gas-phase reaction Zr(allyl)Cl3 → ZrCl3 + allyl by a collision-limit estimate on r2SCAN-D4//PBE0-D3(BJ) (remark: not checked against measurements) → log10 of the upper limit to the high-pressure-limit rate constant (s⁻¹) at 400 °C -0.8
gas-phase reaction In(NMe2)3 → In(NMe2)2 + NMe2 by a collision-limit estimate on CCSD(T)//PBE0-D3(BJ) (remark: not checked against measurements; the program warned about an electronic state) → log10 of the upper limit to the high-pressure-limit rate constant (s⁻¹) at 300 °C -1.0, log10 of the upper limit to the high-pressure-limit rate constant (s⁻¹) at 400 °C 2.2